Simulation summary

Task: estimate the r2SCAN+rVV10 result for Pca21 HfO₂ with N replacing 1.56% of the anions and F replacing 1.56% of the anions (Hf₃₂O₆₂NF supercell, zero stress).
Answer: mean polar displacement of the anions from their fluorite sites 0.283 Å